Computed values

PBEsol run on Ga2Ce (P6/mmm), (11-20)-oriented surface, 8.4 Å thick film finished: net magnetization = 0.3 Bohr magnetons per atom
r²SCAN+rVV10 run on CoMn2S5O (Cm) finished: net magnetization = 0.6 Bohr magnetons per atom
PBEsol+SOC run on Mn2GdSi2 (I4/mmm), (100)-oriented surface, 3.9 Å thick film finished: net magnetization = 2.5 Bohr magnetons per atom
PBEsol run on BiCo3La3 (P63/m), (0001)-oriented surface, 10.6 Å thick film finished: net magnetization = 0.0 Bohr magnetons per atom
r²SCAN+D3(BJ) run on monoclinic VTe2, 2D slab, 1 ML finished: net magnetization = 0.4 Bohr magnetons per atom
r2SCAN run on NiCo4, thin (110)-oriented layer, thickness ≈ 8 Å, indexed as {210} in the underlying cubic cell, Ru substituted for the outermost Co finished: net magnetization = 1.7 Bohr magnetons per atom
LDA run on MnGe4Se5 (I4), (100)-oriented surface, 8.7 Å thick film finished: net magnetization = 0.5 Bohr magnetons per atom
SOGGA11 run on Pd4CoCu3O8 (R-3m) finished: net magnetization = 0.1 Bohr magnetons per atom